First-principles data

Li2CdGe (#225) by PBEsol → a 6.342 Å, D_calc 5.179 g/cm3, mean NN distance 2.746 Å
Y5LiIn4 (#123), under 2 GPa by r2SCAN → a 3.593 Å, c-axis length 19.63 Å, D_calc 5.966 g/cm3, mean NN distance 3.196 Å, minimum distance from In to its nearest neighbors 3.178 Å, distance from In to its farthest first-shell neighbor 4.040 Å
NaBiS2 (#70) by PBEsol → a 7.944 Å, b lattice parameter 7.949 Å, c-axis length 11.61 Å, D_calc 5.364 g/cm3, mean NN distance 2.802 Å
ZrNi2In5 (#139), +1.5% (001) biaxial strain by r2SCAN → a 4.407 Å, c-axis length 15.68 Å, D_calc 8.538 g/cm3, mean NN distance 2.743 Å, minimum distance from In to its nearest neighbors 2.619 Å, distance from In to its farthest first-shell neighbor 3.213 Å
Mn4Co3Ni (P4/mmm) by PBEsol → a 2.831 Å, c-axis length 11.27 Å, D_calc 8.372 g/cm3, mean NN distance 2.444 Å
In8Al2P8BiSb (#6), -2% (010) biaxial strain by r2SCAN → a 7.164 Å, b lattice parameter 4.296 Å, c-axis length 17.01 Å, D_calc 4.968 g/cm3, mean NN distance 2.498 Å, minimum distance from Bi to its nearest neighbors 2.634 Å
CuAs2O6 (#2) by HSE06+D3 → a 4.681 Å, b lattice parameter 5.106 Å, c-axis length 5.422 Å, D_calc 4.040 g/cm3, mean NN distance 1.729 Å, minimum distance from Cu to its nearest neighbors 1.891 Å
AlBN2 (#39) by r2SCAN+rVV10 → a 5.783 Å, b lattice parameter 5.923 Å, c-axis length 4.712 Å, D_calc 2.708 g/cm3, mean NN distance 1.546 Å